DFT results

| compound | method | remark | atomic adsorption energy with respect to the isolated atom (negative means binding) [eV] |
|---|---|---|---|
| single Ag atom adsorbed on the Mo(110) surface at a biaxial tensile strain of 1.5% | RPBE | the same calculation in r2SCAN+rVV10 missed its lab check on metal adatoms | -2.245 |